## Mg1 O1, substitutional N on the O site complexed with substitutional Li on the Mg site (NO–LiMg), charge +3, spin 1/2, about Cs symmetry, nucleus: Mg with 6 O at 2.03 to 2.38 Å, 3.3 Å from the atom with the most spin, mean of 2 alike
r2SCAN on HSE06 geometries results
²⁵Mg quadrupolar coupling constant C_Q: 7.64 MHz
net spin within the atom's Voronoi cell: 0.003 electrons

## Al1 N1, H at an interstitial site complexed with substitutional Mg on the Al site (H_i–Mg_Al), net spin 0 μB at charge 0 and 1 μB at charge -1, in a metastable form at charge -1
HSE06 hybrid DFT results
remark: one charge is never the lowest (negative U); from an extrapolated curve; such values missed their lab check
Franck–Condon energy E_FC in final charge state -1, from the ground-state geometry of initial charge state 0: 2.10 eV

## Sc/V-codoped HfO2 in the antipolar Pbca phase, 3.12 cation% Sc and 3.12 cation% V, stress-free, one quasi-random Hf30ScVO64 cell
r2SCAN meta-GGA results
remark: not checked against measurements
min(a_pc, b_pc, c_pc): 4.994 Å
second-longest pseudocubic lattice parameter: 5.055 Å
largest pseudocubic lattice parameter: 5.219 Å

## F-covered Ag(100) at a coverage of 3.0 F atoms/nm², starting from the clean surface, reaction 1/2 F2(g) → F(surface), 1.33 nm² cell
r2SCAN+rVV10 results
remark: this method missed its lab check
mean reaction energy between zero coverage and this coverage: -3.04 eV
average ΔE of reaction over the coverage range from 0.8 per nm² to the present coverage: -3.04 eV

## Al3 Ti1 in I4/mmm, migration of the I interstitial, at rest I takes a site of Al and pushes that atom out, in the slowest direction, nearly isotropic
r2SCAN + harmonic transition-state theory results
remark: not checked against measurements; the lowest interstitial has a host atom off its site, which may take a high barrier to reach; a lower, broken-up form of the interstitial isn't counted; the small cell strains the saddle, raising its energy; one saddle of the network is mostly a move of host atoms, with an assumed prefactor; a lower path may have been missed; most of the impurity would be trapped at vacancies, so a measured diffusivity would be lower; reaching this path from the most stable site may cost more
log10 diffusivity (m²/s, T = 100 °C): -38.8
log10 diffusivity (m²/s, T = 400 °C): -24.5
log10 diffusivity (m²/s, T = 800 °C): -17.9
Arrhenius activation energy E_a of diffusion at 400 °C: 2.37 eV
common logarithm of the diffusion frequency factor D₀ in m²/s at 400 °C: -6.7

## Ga-Zn-O in the amorphous phase (Ga:Zn at. ratio 5:1), O atom (bonded to 3 Ga at 1.83 to 1.90 Å), defect-free, quenched sample 6
r2SCAN with semicore states results
remark: such values missed their lab check; a learned potential made the glass
C_Q (e²qQ/h) of ¹⁷O: 6.63 MHz

## H-passivated InN(0001), except at the reaction site, reaction H2(g) + Cl* → H* + HCl(g) (exchange with a surface group; the molecule's H atom bonds to the surface group's Cl atom, and the rest of the molecule stays on the surface) at a surface In atom, H on three top atoms in four, a neighbouring In bears H, 1.30 nm² cell
r2SCAN+rVV10 results
remark: not checked against measurements; no saddle was found
forward reaction barrier from the adsorbed state: 1.58 eV

## the reaction Ru(C2H5)Cp(CO)2* → Ru(C2H5)Cp(CO)* + CO* on Ru(0001) precovered with 7.5 CO per nm², 1.59 nm² cell
r2SCAN+rVV10//rev-vdW-DF2 results
remark: the same calculation in rev-vdW-DF2 missed its lab check on clean surfaces' barriers
activation energy from the adsorbed reactant: 0.32 eV
TS energy vs. gas-phase reactant: -2.61 eV
difference in gas-referenced transition-state energy between the covered and clean surfaces (covered − clean): 0.56 eV

## Rh1 Si1 in Pnma, migration of the S interstitial, on the way S takes a site of Si and pushes that atom out, in the fastest direction, along [010]
r2SCAN + harmonic transition-state theory results
remark: not checked against measurements; most of the impurity would be trapped at vacancies, so a measured diffusivity would be lower
log10 diffusivity (m²/s, T = 100 °C): -24.3
log10 diffusivity (m²/s, T = 400 °C): -16.1
log10 diffusivity (m²/s, T = 800 °C): -12.3
Arrhenius activation energy E_a of diffusion at 400 °C: 1.37 eV
common logarithm of the diffusion frequency factor D₀ in m²/s at 400 °C: -5.8

## hydroxylated monoclinic ZrO2(001) surface (7.5 bridging OH/nm²), surface O atom (bonded to H and 2 Zr; accepting an H bond from O, donating an H bond to O; 0.2 Å below the adsorbate-free surface's top heavy atom) beside reacted acetic acid (split into C2H3O2 (on Zr) and H (on O)), coverage 0.93 per nm²
r2SCAN ΔSCF on r2SCAN+rVV10 geometries results
remark: its lab check passed, but had no case like this; other products may be lower
BE(O 1s) relative to E_vac of the surface prior to adsorption (single-line experimental calibration): 536.16 eV
O 1s BE shift from the substrate signal: 1.14 eV
initial-state contribution to the substrate-referenced oxygen 1s binding-energy shift: 0.32 eV
core-hole screening contribution to the O 1s BE shift relative to the substrate signal: 0.82 eV

## hexagonal GaN (P63mc) in which Zr substitutes for 1.39% of the Ga (dopant concentration 6.1×10²⁰ cm⁻³), periodic array of neutral dopants, at the undoped r2SCAN lattice, no spin-orbit coupling
TASK on r2SCAN geometries results
remark: the same calculation in HSE06 missed its lab check
computed change in the gap between the host-like VBM and CBM on doping: 0.032 eV

## amorphous InGaZnO_x (In/Ga/Zn molar ratio 3/1/1), O atom (bonded to 2 In and 2 Zn; 3.47 Å from the defect) at interstitial H (charge +1; as a hydroxyl; nearest metals In at 2.6 Å, In at 2.6 Å, In at 2.6 Å, Ga at 2.7 Å and In at 2.8 Å)
LAK on r2SCAN geometries results
remark: such values missed their lab check; a learned potential made the glass; includes a lasting rearrangement of the glass
C_Q (e²qQ/h) of ¹⁷O: 1.86 MHz

## Au on Nb's site in amorphous NbN, mean over sites
PBEsol on r2SCAN geometries results
remark: not checked against measurements; a learned potential made the glass; only 1 site gave a value; sites were chosen for an easy hop of the host's atom
E_m into a neighbouring V_Nb: 0.20 eV

## silanol-terminated SiO2 (α-cristobalite, (101) face) with 4.9 single ≡Si–OH sites per nm², C atom (in C5HCuF6O2; bonded to O and 2 C; one of 2 alike) of the adsorbed product of the step O-H* + Cu(hfac)2 → O-Cu(hfac)* + Hhfac, coverage 0.61 per nm²
r2SCAN on r2SCAN+rVV10 geometries results
remark: the product may have lower forms
Bader effective charge of carbon in the ground state: 0.77 e

## O3 Y2 in Ia-3, bixbyite-type structure, in tension along [100], other stresses relaxed
r2SCAN meta-GGA results
interatomic distance of the most elongated Y-O neighbor pair at 12.5% strain in tension: 2.361 Å
interatomic distance of the most elongated Y-O neighbor pair at 15% strain in tension: 2.386 Å
interatomic distance of the most elongated Y-O neighbor pair at 17.5% strain in tension: 2.413 Å

## the gas-phase reaction [Ba(OMe)2]2 → 2 Ba(OMe)2
PBE0-D3(BJ) results
remark: not checked against measurements
entropy of reaction, ΔS_rxn (T = 298 K, P = 1 bar): 184 J/(mol K)

## Ti in P63/mmc, free-standing 1.39 nm thick (0001) film, 6 atomic layers, 300 K, current along [11-20]
r2SCAN meta-GGA results
remark: not checked against measurements; magnetic here, unlike the bulk, perhaps spuriously; functionals differ widely on its moments
G_ball/W (ΔE_F = -0.2 eV): 8.01 G₀/nm
G_ball/W (ΔE_F = -0.1 eV): 8.92 G₀/nm
G_ball/W (ΔE_F = +0.1 eV): 11.8 G₀/nm
G_ball/W (ΔE_F = +0.2 eV): 16.0 G₀/nm

## Ga1 P1, substitutional Ta on the Ga site (TaGa), charge 0, spin 1, about Td symmetry, nucleus: Ta with 4 P at 2.42 to 2.43 Å, part of the defect and with the most spin
DD-PBE0 on HSE06 geometries results
remark: transition-metal guests' couplings missed their lab check; the orbital term is left out, and may be large; the isotropic part lacks core polarization
axial component b of the ¹⁸¹Ta hyperfine tensor (A∥ = A_iso + 2b): 0.00 MHz

## the gas-phase addition WO2Cl2 + SiCl(CH3)3 → WO(Si(CH3)3(O))Cl3
PW6B95-D3(BJ)//ωB97X-D3(BJ) results
remark: not checked against measurements
enthalpic barrier at 298 K from infinitely separated reactants along the singlet reaction path: 54.5 kJ mol⁻¹

## the aqueous cleavage of the Si-O bond of SiF2-O in the ring SiF2O(SiH2O)2 (a cluster model of strained SiO2) by H3PO4, 3 further explicit waters, etchant at 1 mol/L, associative path
r2SCAN-D4/SMD//B3LYP-D4 results
remark: this method missed its lab check
free-energy difference at 25 °C (first intermediate, an adduct, minus separated reactants): 25.9 kJ mol⁻¹

## Si/Ti-terminated (131) surface of C54-structured TiSi2 containing one I-on-Si point defect at a depth of 2.8 Å, axes a < b < c
r2SCAN+rVV10 on rescaled rev-vdW-DF2 geometries results
remark: the same calculation in rev-vdW-DF2 missed its lab check on pure metals
formation energy of substitutional I on the Si site relative to HI(g) − 1/2 H2(g) and Si(s): 2.44 eV
ΔE_seg (this site minus the equivalent site at 4.6 Å depth): 0.09 eV

## GaF3(01-12) at its fivefold site, top Ga atom (originally bonded to 5 F) carrying 1 acnac (the surface has 1 F fewer; acnac = 4-iminopent-2-en-2-olate), 2.01 nm² cell
r2SCAN+rVV10 results
QTAIM charge of the Ga atom: 2.21 e
summed ligand Bader charge: -0.45 e
outward shift of the Ga atom: 0.18 Å
shortest surface bond of the Ga atom: 1.89 Å
no. of Ga-surface bonds left: 5

## interstitial O near the interface of amorphous HfO2 on amorphous InGaZnO4, 3.8 Å into the amorphous HfO2 from interface 1, bonded to 3 Hf at charge +2, bonded to 1 Ga + 2 Hf + 1 In at charge -2
TASK results
remark: one site in one model; the defect moves or rebonds away from this site; its depth differs with its charge; the same calculation in HSE06 missed its lab check
thermodynamic charge-state transition energy (0/-2) measured from the valence band top of amorphous InGaZnO4: 1.14 eV

## fluorinated α-Al2O3(0001), with 10.2 F per nm², reaction Al* + F* + H(Me2amd)(g) → Al(Me2amd)* + HF(g) (Me2amd = N,N'-dimethylacetamidinate) at a top Al atom (originally bonded to 3 F and 3 O), in a rebuilt form of the surface, 1.37 nm² cell
HSE06-D3(BJ)//r2SCAN+rVV10 results
remark: not checked against measurements; the surface has many rebuilt forms, and lower ones may exist
reaction energy ΔE for taking up the ligand: -1.67 eV

## one sulfur atom introduced into the amorphous Ti42Si8N50 structure, in one cell, at the most stable site, with nearby atoms Ti 2.37, Ti 2.48, Ti 2.53, Ti 2.57 Å away
r2SCAN meta-GGA results
remark: a most stable site has a host atom moved to another place, and a lower one may have been missed; a learned potential made the glass
vibrational frequency ν_min of S (lowest of 3 modes, fixed host): 195 cm-1
S vibrational frequency (host atoms fixed, middle of three modes): 257 cm-1
highest of the three normal-mode frequencies of sulfur in a rigid host: 364 cm-1

## MoO2F2(ads) → MoO2F(ads) + F(ads) on Mo(110) at a F precoverage of 10.7 nm⁻², 1.12 nm² cell
harmonic transition-state theory on rev-vdW-DF2 results
remark: this method missed its lab check on clean surfaces' barriers; the layer rearranges into a higher form than its reference, and a lower one may exist; the layer has a lower arrangement that the search missed; the saddle has no imaginary mode on a rigid slab; an earlier saddle may be higher; may be too fast, as any rise to the separated fragments isn't counted
base-10 logarithm of the forward reaction rate constant in s⁻¹ at 200 °C: 11.2
base-10 logarithm of the forward reaction rate constant in s⁻¹ at 300 °C: 11.4
base-10 logarithm of the forward reaction rate constant in s⁻¹ at 400 °C: 11.5

## Si-doped AlAs (F-43m, 6.8×10²⁰ cm⁻³, 3.12% of As sites substituted), periodic array of neutral dopants, at the undoped r2SCAN lattice, no spin-orbit coupling
HSE06 on r2SCAN geometries results
remark: not checked against measurements
shift of the lowest split CBM level upon doping: 0.021 eV
unfolded spectral weight of the lowest component of the split conduction band minimum: 67 %
doping-induced energy shift of the second level from the bottom of the split CB edge manifold: 0.065 eV
Bloch spectral weight of the next-to-lowest level of the split CB edge: 33 %

## aqueous-phase hydrolysis of the Si-O linkage by water in the Si(OSiH3)F2-OSiH3 cluster representing SiO2, 6 further explicit waters, in pure water, associative path
ωB97M-V/SMD//B3LYP-D4 results
remark: this method missed its lab check
gas-phase electronic contribution to the activation free energy at 25 °C: -24.5 kJ mol⁻¹
continuum solvation contribution to the Gibbs energy of activation at 25 °C: 2.2 kJ mol⁻¹
vibrational zero-point term in the activation Gibbs energy at T = 25 °C: 8.6 kJ mol⁻¹
thermal enthalpy component of the free energy barrier at 25 °C: -3.9 kJ mol⁻¹
ΔG‡ − ΔH‡ at 25 °C (entropic term, −TΔS‡): 60.9 kJ mol⁻¹

## pristine Si0.5Ge0.5(100) with buckled dimers in a p(2×2) arrangement, N atom (bonded to 2 C and Hf; one of 2 alike) of intact adsorbed HfCp(NMe2)3, coverage 0.82 per nm²
PBEsol ΔSCF on r2SCAN+rVV10 geometries results
remark: not checked against measurements; one random arrangement of the alloy; partly dissociated, with a bond stretched by over 18%; at best metastable, as a reacted form is lower
nitrogen 1s core-electron binding-energy shift relative to N bonded to 2 C and Hf in gaseous HfCp(NMe2)3, averaged over 3 such atoms: -0.35 eV

## Zr-for-Ir substitution at the Σ5 (310)[001] symmetric tilt grain boundary in IrAl of CsCl type, most stable site, one solute atom per 0.85 nm²
r2SCAN meta-GGA results
shortest Zr-Al distance from the solute: 2.79 Å
shortest Zr-Ir distance from the solute: 2.81 Å
Bader charge of the Zr solute: 1.43 e
magnetic moment of the Zr solute (Hirshfeld): 0.00 μ_B
Voronoi volume of the Zr solute: 17.3 Å3

## the aqueous cleavage of the Si-H bond of SiH(GeH3)2-H (a cluster model of SiGe) by HF with H3O⁺, 3 further explicit waters, etchant at 1 mol/L, its parts already together, direct path with no adduct
B3LYP-D4/C-PCM results
remark: this method missed its lab check
Gibbs free energy increase at 25 °C between the two points that define the ωB97M-V barrier: 114.3 kJ mol⁻¹

## As1 Ga1, substitutional B on the As site (BAs), charge -2, Td symmetry, local vibrational mode: the only one, 3-fold degenerate
PBEsol at r2SCAN's lattice results
harmonic vibrational frequency (64-site supercell, single k-point): 574 cm-1